| Compound | Space group | Case | Functional | Remark | Result |
|---|---|---|---|---|---|
| Ta5Al | No. 12 | - | HSE06 | - | volume 17.8 Å³/atom |
| Mg5MnPt6 | No. 71 | - | r2SCAN+rVV10 | not the ground state | net magnetic moment 0.38 μB/atom |
| USi3 | No. 221 | - | PBEsol | - | elastic constant C44 128.9 GPa; Poisson's ratio (Hill average) 0.196; longitudinal speed of sound in a polycrystal 5.899 km/s; transverse speed of sound in a polycrystal 3.627 km/s; elastic Debye temperature 474.7 K |
| K2PdHg2Cl8 | C2/m | +1.5% biaxial strain in the (100) plane | r2SCAN | doubtful | mean electron effective mass 1.70 m_e |
| tetragonal zircon BiVO4 | - | (001)-plane biaxial strain: -2.4% | PBEsol | - | mean electron effective mass 1.00 m_e |
| CoAl2 | No. 225 | - | LDA | - | bulk modulus 132 GPa |
| SrAuP | No. 194 | - | CAM-B3LYP | - | volume 23.3 Å³/atom |
| SnTi3S8 | No. 166 | - | HSE06+D3(BJ) | - | calculated band gap 0.53 eV |